Zr₂Pt₂GaBi (No. 122), (110) facet, d_slab = 11.2 Å by r²SCAN -> surface energy 1.7 J/m²
CsTlZn₂Sb₂ (No. 164), (112̄0) facet, d_slab = 11.3 Å by HSE06 -> mean distance to the nearest neighbour 2.901 Å, distance between the film's outermost nuclei 10.37 Å, shortest distance between two atoms 2.498 Å
W₂MoCrN₄ (No. 187), (112̄0) facet, d_slab = 4.2 Å by r²SCAN -> density of states within about 0.2 eV of the Fermi level 0.359 states/eV per atom
Ti₃SiO (No. 63) by PBEsol+DMFT -> largest lasting moment of a d shell in the paramagnet 0.109 μB, largest instantaneous moment of a d shell 1.614 μB, mass enhancement of the quasiparticles 1.205
Mn₃Co₄Ga (No. 139), (100) facet, d_slab = 9.9 Å by r²SCAN+rVV10 -> work function 4.6 eV
Mg₆AuBi₂ (No. 189), (101̄0) facet, d_slab = 13.2 Å by HISS (remark: doubtful: it includes the strain energy of another functional's geometry) -> surface energy 0.5 J/m²
V₂Te₃ (No. 148) by AM05 (remark: not the ground state; doubtful: it includes the strain energy of another functional's geometry) -> energy of formation -0.3 eV per atom
TaWSi₄ (No. 12) by GGA-PBEsol -> density of states within about 0.4 eV of the Fermi level 0.247 states/eV per atom